Calculated properties

Calculations on monoclinic Li3NbO4 [C2] with r2SCAN yield a net magnetic moment of 0.00 μB per atom.